Simulation summary

transition-state theory on r2SCAN+rVV10 (no better than guessing on published processes) gives the initial uptake of MoO2Cl2 with no inhibitor on clean iridium (111) versus OH-terminated amorphous HfO2 (6.7 OH/nm²) (precursor pressure at the surface 10 Pa) (remark: this method missed its lab check on sticking probabilities; first steps on ideal surfaces, not a film's selectivity; one patch of a glass that a learned potential made; the limits are for a further step that takes 1 s or no time; this approach missed its lab check on selectivity; uptake on Ir(111) may be too high) a lower bound on the uptake rate on Ir(111) relative to that on HfO2 at 550 °C, as log10 of -2.1 and an upper limit of log10 of the uptake rate on Ir(111) over that on HfO2 at 550 °C of 0.0.